Computed values

Task: estimate the DFT-PBEsol result for Ru2PtNiAl4 [P4mm, No. 99].
Answer: min. optical phonon freq. at Γ (imag. as negative) 78.31 cm^-1